Simulation summary

compound & symmetry & system & theory & remark & mean outward displacement of first-shell atoms from the defect site [Å] & maximum displacement of a host atom from its unrelaxed position [Å] \\
\hline
AlY$_{2}$MgN & No. 123 & neutral yttrium-on-aluminum antisite defect, supercell size: 30 atoms & DFT-r2SCAN & - & 0.083 & 0.132 \\
Al$_{3}$Ir$_{2}$La & No. 63 & neutral iridium-on-aluminum antisite defect (9-fold site), supercell size: 24 atoms & DFT-r2SCAN & - & -0.017 & 0.322 \\
InHg$_{2}$RbTe$_{4}$ & No. 23 & neutral tellurium-on-mercury antisite defect, supercell size: 32 atoms & DFT-PBEsol & - & 0.154 & 0.282 \\
Ga$_{5}$InN$_{5}$Sb & No. 156 & neutral missing nitrogen atom (site 1 of 5), supercell size: 36 atoms & DFT-r2SCAN & - & 0.030 & 0.062 \\
Al$_{2}$Au$_{2}$Sr & No. 129 & neutral missing strontium atom, supercell size: 40 atoms & DFT-r2SCAN & - & -0.036 & 0.084 \\
SnCd$_{4}$S$_{4}$Se & No. 160 & neutral missing cadmium atom (site 1 of 4), supercell size: 30 atoms & DFT-r2SCAN & - & 0.119 & 0.158 \\
MoNb$_{2}$TaS$_{8}$ & No. 8 & neutral tantalum-on-niobium antisite defect (site 2 of 2), supercell size: 24 atoms & r2SCAN+D3(BJ) & - & -0.008 & 0.009 \\
GaNiV & No. 107 & neutral missing nickel atom, supercell size: 27 atoms & DFT-r2SCAN & - & -0.018 & 0.113 \\
Sr5InGa5 & P-6m2 & neutral Sr vacancy (14-fold site), 33-atom cell & DFT-PBEsol & - & -0.110 & 0.610 \\
BiY$_{6}$As$_{2}$S$_{3}$ & No. 2 & neutral missing sulfur atom (site 1 of 2), supercell size: 36 atoms & DFT-r2SCAN & - & 0.031 & 0.041 \\
Al$_{3}$NiPt$_{2}$Hf$_{3}$ & No. 157 & neutral platinum-on-hafnium antisite defect, supercell size: 27 atoms & DFT-r2SCAN & - & -0.049 & 0.428 \\
AgIn & P6/mmm & neutral In-on-Ag antisite, 36-atom cell & DFT-r2SCAN & - & 0.066 & 0.124 \\
InMgCa & No. 157 & neutral missing magnesium atom, supercell size: 27 atoms & DFT-r2SCAN & - & -0.003 & 0.201 \\
Al$_{2}$NbTi$_{5}$C$_{4}$ & No. 156 & neutral titanium-on-aluminum antisite defect (next to 6 Al, 3 Nb and 3 Ti), supercell size: 48 atoms & DFT-r2SCAN & - & 0.012 & 0.039 \\
Rh$_{7}$Mo & No. 225 & neutral missing molybdenum atom, supercell size: 32 atoms & DFT-r2SCAN & - & 0.016 & 0.016 \\
Hf2ZrNbN4 & P4/mmm & neutral Nb-on-Zr antisite, 32-atom cell & DFT-r2SCAN & - & 0.003 & 0.032 \\
ordered Ta$_{0.25}$Nb$_{0.75}$Co$_{2}$ & No. 156 & neutral missing niobium atom (next to 12 Co and 4 Nb), supercell size: 36 atoms & DFT-r2SCAN & - & -0.045 & 0.225 \\
InY$_{3}$La$_{12}$ & No. 123 & neutral lanthanum-on-yttrium antisite defect (site 1 of 2), supercell size: 32 atoms & DFT-r2SCAN & - & 0.004 & 0.018 \\
Al$_{2}$WTa$_{5}$C$_{4}$ & No. 164 & neutral tungsten-on-tantalum antisite defect (site 3 of 3), supercell size: 48 atoms & DFT-r2SCAN & - & -0.016 & 0.023 \\
Ba2Sr7 & P-31m & neutral Sr vacancy (next to 6 Ba and 6 Sr), 27-atom cell & DFT-r2SCAN & - & -0.021 & 0.052 \\
IrSc$_{6}$O$_{12}$ & No. 148 & neutral missing oxygen atom (3-fold site), supercell size: 38 atoms & DFT-HSE06 & - & 0.152 & 0.506 \\
MoIn2SbO8 & Cmmm & neutral O vacancy (next to 1 In, 1 Mo and 1 Sb), 24-atom cell & DFT-r2SCAN & not the ground state; doubtful & 0.011 & 0.383 \\
Hf3CuZn8 & Cm & neutral Zn vacancy (site 1 of 4), 36-atom cell & DFT-r2SCAN & - & -0.083 & 0.093 \\
InPtRh$_{2}$ & No. 139 & neutral indium-on-platinum antisite defect, supercell size: 32 atoms & DFT-r2SCAN & - & 0.035 & 0.081 \\